DFT results

RPBE on r2SCAN geometries predicts that a Pd_Si center in iridium monosilicide (IrSi) (space group Pnma) (remark: not checked against measurements) has a solution energy of Pd relative to bulk Pd and bulk Si of 2.84 eV.

PBEsol ΔSCF on r2SCAN+rVV10 geometries predicts that a C atom (in C8H24N4Ta; bonded to 3 H and N; one of 8 alike) of the adsorbed product of the step O-H* + Ta(NMe2)5 → O-Ta(NMe2)4* + HNMe2 on hydroxylated wurtzite ZnO(10-10) with 3.0 on-top OH, 3.0 μ-OH and 3.0 H2O per square nanometre (adsorbed at an areal density of 0.75/nm²) (remark: not checked against measurements; the product may have lower forms) has a core-level C 1s binding-energy shift relative to C bonded to 3 H and N in gaseous Ta(NMe2)5 of -0.92 eV.

r2SCAN+rVV10//rev-vdW-DF2 predicts that CH3CH(CH2)NH2* → CH2CH(CH2)NH2* + H* on the Al-terminated NiAl(100) surface (remark: not checked against measurements) has an energy of reaction with all species adsorbed separately of -0.41 eV.

rev-vdW-DF2 on r2SCAN+rVV10 geometries gives the reaction Se-Se + H2 → Se-H + H-Se of one molecule with one Se-Se bond in amorphous As2Se3 (mean over 3 typical bonds) (remark: barely checked against measurements; a learned potential made the glass; probably about 0.2 eV too low, to judge by coupled cluster on molecules; many such bonds gave no path) an energy of the transition state with respect to the separated reactants (free molecule and glass) of 1.39 eV and a reaction barrier measured from the molecule's most stable state beside the bond of 0.99 eV.

r2SCAN molecular dynamics gives the recoil ejection of InF from the surface of a-InGaZnO4, initially bare, with O swapped for 2 F at 0.9 nm⁻² (kick along the outward normal to the group InF as a whole with ligands that it shared with its neighbours, which has 3 In-O and 1 F-Ga bonds to the surface and whose In lies 1.10 Å below the highest atom, 1.16 nm² cell at 0 K, one trajectory after a recoil of 13.1 eV) (remark: a learned potential made the glass) an upward displacement of the InF after 132.43 fs of 3.52 Å and an upward displacement of the InF after 174.42 fs of 4.00 Å.

r2SCAN meta-GGA predicts that a Ga atom (with a share of the trapped electrons; neighbours O at 1.82, 1.92 and 1.95 Å; nearest metal Ga at 2.33 Å; 3.89 Å from the defect) at interstitial H (charge -1; as a hydroxyl; nearest metals Ga at 2.5 Å, Ga at 2.5 Å, Ga at 2.8 Å, Ga at 2.9 Å and Ga at 3.1 Å) in amorphous Ga2O3 (remark: such values missed their lab check; a learned potential made the glass; metals trap two of the electrons) has a C_Q(⁷¹Ga) of -31.1 MHz and an EFG tensor asymmetry of 0.62.

LAK on r2SCAN geometries predicts that an In atom (bonded to 6 O; 3.58 Å from the defect) at an O vacancy (charge +2; the missing O was bonded to 4 In; nearest metals In at 1.8 Å, In at 2.4 Å, In at 2.9 Å, In at 3.0 Å and Zn at 3.2 Å) in amorphous indium-zinc oxide (5:1 In:Zn) (remark: such values missed their lab check, which had only other elements; a learned potential made the glass) has a ¹¹⁵In nuclear quadrupole coupling constant (C_Q) of -204 MHz.

RPBE//r2SCAN+rVV10 gives the reaction Zr(tfac)3* + Htfac(g) → Zr(tfac)4* + H* (on O) (tfac = trifluoroacetylacetonate) at a top Zr atom (originally bonded to 6 O) on clean m-ZrO2(-111) (surface area of 1.33 nm² per cell) (remark: not checked against measurements; a state may be metastable; crowded by its periodic images) a ΔE_rxn for the ligand-uptake step of -0.07 eV.

r2SCAN+rVV10 gives the reaction La-O + H2O → La-OH + H-O of one molecule with one La-O bond in amorphous La2O3 network (at one 2.45 Å bond picked for a low transition state, with the attacked La bonded to 6 O, and the leaving O to 4 La at angles of 91°, 102° and 152° to the bond, before the molecule comes) (remark: a learned potential made the glass) an attacked-La Bader charge of 2.10 e and a QTAIM charge of the leaving O atom of -1.38 e.

HSE06 on r2SCAN geometries gives a Ga atom (bonded to 4 O; 2.71 Å from the defect) at an O vacancy holding one H (charge +1; as H on metal; the missing O was bonded to 3 Ga; nearest metals Ga at 1.6 Å, Ga at 2.2 Å, Ga at 2.7 Å, Zn at 3.2 Å and Ga at 3.5 Å) in amorphous gallium-zinc oxide (2:1 Ga:Zn) (remark: such values missed their lab check; a learned potential made the glass) a C_Q(⁷¹Ga) of 42.7 MHz.

harmonic transition-state theory on optB88-vdW//rev-vdW-DF2 gives the reaction Ni(CH2CHCH)(Cp)* → Ni(Cp)* + CH2CHCH* on Al-terminated Ni2Al3(10-11) (remark: the same calculation in rev-vdW-DF2 missed its lab check on barriers) a 200 °C forward rate constant, log10(k/s⁻¹) of 11.6, a 300 °C forward rate constant, log10(k/s⁻¹) of 11.9, a 400 °C forward rate constant, log10(k/s⁻¹) of 12.0 and a log10 k_b (s⁻¹ per site, unit coverages) at 300 °C of 3.9.

r2SCAN+rVV10 gives a 3-atom In cluster on bare TiC(100) (lowest flat-lying form) a shortest intracluster In–In distance of 3.15 Å, a nearest-neighbor distance to a surface C atom of 2.68 Å, a cluster net charge from Bader analysis of 0.66 e, a total Hirshfeld spin moment of the cluster of 0.0 μ_B and a cluster adhesion energy referenced to the unrelaxed gas-phase cluster in its supported shape (positive means bound) of 4.81 eV.

RPBE on r2SCAN geometries predicts that vacancy-mediated beryllium diffusion in Ru2Al3 (space group I4/mmm) (substitutional on the Ru site, paired with V_Ru) (remark: not checked against measurements; activation energies built on it missed their lab check) has a migration barrier within the (001) plane of 2.89 eV, an upper-bound activation energy for migration in three dimensions of 5.06 eV and a maximum saddle-point energy of the dopant-moving jumps, with the lowest dopant–vacancy pair as zero of 2.89 eV.

HSE06 ΔSCF on r2SCAN+rVV10 geometries gives a C atom (in a molecule with no bond to the surface; bonded to 3 H and Si; one of 2 alike) of intact adsorbed SiMe2(OMe)2 on (101)-oriented α-cristobalite SiO2 with a single-silanol surface concentration of 4.9 × 10¹⁴ cm⁻² (adsorbed at an areal density of 0.61/nm²) (remark: not checked against measurements) a core-level C 1s binding-energy shift (relative to C bonded to 3 H and Si in gaseous SiMe2(OMe)2) of 0.15 eV.

HSE06 on r2SCAN+rVV10 geometries gives polar orthorhombic (Pca21) Hf0.5Zr0.5O2 with Al on 6.25% of the cation sites and Ta on 6.25% of the cation sites (on a (001) polar-phase template at -2% epitaxial strain, in its own energetically favored orientation, one Hf14Zr14Al2Ta2O64 quasirandom configuration) (remark: not checked against measurements) a total energy relative to the ferroelectric orthorhombic (Pca2_1) film of -19.6 meV per formula unit.

r2SCAN meta-GGA gives a Zn atom (bonded to 4 O; 2.61 Å from the defect) at interstitial H (charge +1; as a hydroxyl; nearest metals Zn at 2.3 Å, Zn at 2.4 Å, Zn at 2.6 Å, Zn at 2.6 Å and Zn at 2.6 Å) in amorphous In-Zn oxide (In:Zn = 1:2) (remark: not checked against measurements; a learned potential made the glass; without the cell's charged background, about 0.2 eV higher per unit of positive charge; with the core hole its sign may differ) an initial-state ΔBE(Zn 1s) vs. the Zn mean in the defect-free film of 0.43 eV and an initial-state ΔBE(Zn 1s) vs. the same atom without the defect of 0.34 eV.